An O atom (bonded to 1 In, 1 Ga and 2 Zn; 3.08 Å from the defect) at interstitial H (charge -1; as H on metal; nearest metals Zn at 1.6 Å, Zn at 1.7 Å, In at 2.6 Å, Ga at 2.9 Å and Zn at 3.2 Å) in In-Ga-Zn oxide (amorphous, 2:1:1 metal atomic ratio) was studied in HSE06 on r2SCAN geometries (remark: such values missed their lab check; a learned potential made the glass; usually not the lowest form at this charge; includes a lasting rearrangement of the glass; the sign means little, as η is near 1), where its quadrupole coupling C_Q of ¹⁷O equals -3.83 MHz.
An O atom (bonded to 1 In and 2 Zn; to 1 In and 3 Zn without the defect; 3.69 Å from the defect) at an O vacancy (charge +2; the missing O was bonded to 1 In, 1 Ga and 1 Zn; nearest metals In at 1.7 Å, Zn at 2.1 Å, Zn at 3.0 Å, Ga at 3.1 Å and Ga at 3.4 Å) in amorphous form of InGaZnO4 was studied in r2SCAN (remark: such values missed their lab check; a learned potential made the glass; includes a lasting rearrangement of the glass), where its quadrupole coupling C_Q of ¹⁷O equals 3.13 MHz and its field-gradient asymmetry η equals 0.60.